{"compound": "MgHfPd3", "space_group": "Cm", "method": "DFT (r2SCAN)", "R(450 nm) [%]": 49, "R(550 nm) [%]": 48, "R(633 nm) [%]": 46, "R(650 nm) [%]": 46}
{"compound": "La3PtSe2", "space_group": "Immm", "method": "r²SCAN+rVV10", "R(450 nm) [%]": 24, "R(550 nm) [%]": 22, "R(633 nm) [%]": 22, "R(650 nm) [%]": 24}
{"compound": "Zr5In3S", "space_group": "P63/mcm", "method": "DFT (r2SCAN)", "R(450 nm) [%]": 46, "R(550 nm) [%]": 48, "R(633 nm) [%]": 51, "R(650 nm) [%]": 52}
{"compound": "Sc4RhAgAu2", "space_group": "R-3m", "method": "DFT (r2SCAN)", "R(450 nm) [%]": 31, "R(550 nm) [%]": 34, "R(633 nm) [%]": 52, "R(650 nm) [%]": 54}
{"compound": "Sc2Ga3Sn3", "space_group": "Pmmm", "method": "DFT (r2SCAN)", "R(450 nm) [%]": 64, "R(550 nm) [%]": 69, "R(633 nm) [%]": 73, "R(650 nm) [%]": 72}
{"compound": "Mg4Ni5Sb4", "space_group": "R3m", "method": "DFT (r2SCAN)", "R(450 nm) [%]": 42, "R(550 nm) [%]": 29, "R(633 nm) [%]": 29, "R(650 nm) [%]": 29}
{"compound": "ZrNbNiSi2", "space_group": "C2/m", "method": "DFT (r2SCAN)", "R(450 nm) [%]": 44, "R(550 nm) [%]": 49, "R(633 nm) [%]": 49, "R(650 nm) [%]": 49}
{"compound": "Sr3Fe2NbO9", "space_group": "P-3m1", "method": "r²SCAN+U", "R(450 nm) [%]": 19, "R(550 nm) [%]": 14, "R(633 nm) [%]": 12, "R(650 nm) [%]": 12}
{"compound": "TaWFe4", "space_group": "F-43m", "method": "DFT (r2SCAN)", "R(450 nm) [%]": 60, "R(550 nm) [%]": 59, "R(633 nm) [%]": 59, "R(650 nm) [%]": 59}
{"compound": "Sc2AuZn3", "space_group": "Pmm2", "method": "DFT (r2SCAN)", "R(450 nm) [%]": 45, "R(550 nm) [%]": 50, "R(633 nm) [%]": 58, "R(650 nm) [%]": 59}
{"compound": "Ti3SbS8", "space_group": "R-3m", "method": "r²SCAN+rVV10", "R(450 nm) [%]": 25, "R(550 nm) [%]": 34, "R(633 nm) [%]": 37, "R(650 nm) [%]": 38}
{"compound": "ScPdSi", "space_group": "Pnma", "method": "DFT (r2SCAN)", "R(450 nm) [%]": 45, "R(550 nm) [%]": 47, "R(633 nm) [%]": 51, "R(650 nm) [%]": 51}
{"compound": "Ni2IrPt", "space_group": "R-3m", "method": "DFT (r2SCAN)", "R(450 nm) [%]": 65, "R(550 nm) [%]": 73, "R(633 nm) [%]": 74, "R(650 nm) [%]": 75}
{"compound": "Sr4MgNb3O12", "space_group": "Im-3m", "method": "DFT (r2SCAN)", "R(450 nm) [%]": 13, "R(550 nm) [%]": 11, "R(633 nm) [%]": 9, "R(650 nm) [%]": 8}
{"compound": "ordered YTe0.25Se0.75", "space_group": "P63/mmc", "method": "r²SCAN+rVV10", "R(450 nm) [%]": 19, "R(550 nm) [%]": 57, "R(633 nm) [%]": 73, "R(650 nm) [%]": 75}
{"compound": "Y3Al4Sn2", "space_group": "C2/m", "method": "DFT (r2SCAN)", "R(450 nm) [%]": 51, "R(550 nm) [%]": 56, "R(633 nm) [%]": 58, "R(650 nm) [%]": 58}
{"compound": "Y3Ir2Ga", "space_group": "P4/mmm", "method": "DFT (r2SCAN)", "R(450 nm) [%]": 43, "R(550 nm) [%]": 47, "R(633 nm) [%]": 59, "R(650 nm) [%]": 61}
{"compound": "YAu4Sn2", "space_group": "R-3m", "method": "DFT (r2SCAN)", "R(450 nm) [%]": 47, "R(550 nm) [%]": 68, "R(633 nm) [%]": 76, "R(650 nm) [%]": 77}
{"compound": "Ni2Zn5", "space_group": "P4/mbm", "method": "DFT (r2SCAN)", "R(450 nm) [%]": 53, "R(550 nm) [%]": 48, "R(633 nm) [%]": 42, "R(650 nm) [%]": 42}
{"compound": "NbPdPtAl", "space_group": "P4mm", "method": "DFT (r2SCAN)", "R(450 nm) [%]": 43, "R(550 nm) [%]": 49, "R(633 nm) [%]": 56, "R(650 nm) [%]": 57}
{"compound": "Y2Rh2CuSi3", "space_group": "Amm2", "method": "DFT (r2SCAN)", "R(450 nm) [%]": 37, "R(550 nm) [%]": 47, "R(633 nm) [%]": 54, "R(650 nm) [%]": 54}
{"compound": "SrCo2Ga9", "space_group": "P6/mmm", "method": "DFT (r2SCAN)", "R(450 nm) [%]": 57, "R(550 nm) [%]": 62, "R(633 nm) [%]": 62, "R(650 nm) [%]": 62}
{"compound": "In", "space_group": "Fddd", "method": "DFT (r2SCAN)", "R(450 nm) [%]": 89, "R(550 nm) [%]": 89, "R(633 nm) [%]": 88, "R(650 nm) [%]": 87}
{"compound": "LaYMo2Si2C", "space_group": "Cm", "method": "DFT (r2SCAN)", "R(450 nm) [%]": 46, "R(550 nm) [%]": 51, "R(633 nm) [%]": 49, "R(650 nm) [%]": 49}
{"compound": "SrAu2BiSb", "space_group": "P21/m", "method": "r²SCAN+rVV10", "R(450 nm) [%]": 49, "R(550 nm) [%]": 48, "R(633 nm) [%]": 48, "R(650 nm) [%]": 49}
{"compound": "La3Cu2Au3", "space_group": "Cmcm", "method": "DFT (r2SCAN)", "R(450 nm) [%]": 43, "R(550 nm) [%]": 54, "R(633 nm) [%]": 62, "R(650 nm) [%]": 63}
{"compound": "ScPd5Al2", "space_group": "I4/mmm", "method": "DFT (r2SCAN)", "R(450 nm) [%]": 57, "R(550 nm) [%]": 53, "R(633 nm) [%]": 49, "R(650 nm) [%]": 48}
{"compound": "Mn4GeC2As", "space_group": "P-6m2", "method": "DFT (r2SCAN)", "R(450 nm) [%]": 52, "R(550 nm) [%]": 51, "R(633 nm) [%]": 51, "R(650 nm) [%]": 51}
{"compound": "VRuRhIr", "space_group": "Pmmm", "method": "DFT (r2SCAN)", "R(450 nm) [%]": 74, "R(550 nm) [%]": 72, "R(633 nm) [%]": 69, "R(650 nm) [%]": 68}
{"compound": "W", "space_group": "Pm-3n", "method": "DFT (r2SCAN)", "R(450 nm) [%]": 56, "R(550 nm) [%]": 62, "R(633 nm) [%]": 64, "R(650 nm) [%]": 64}
{"compound": "Nb2PtSe4S2", "space_group": "C2/m", "method": "r²SCAN+rVV10", "R(450 nm) [%]": 38, "R(550 nm) [%]": 37, "R(633 nm) [%]": 36, "R(650 nm) [%]": 35}
{"compound": "Sc5MgZn3", "space_group": "P63/mcm", "method": "DFT (r2SCAN)", "R(450 nm) [%]": 48, "R(550 nm) [%]": 43, "R(633 nm) [%]": 45, "R(650 nm) [%]": 45}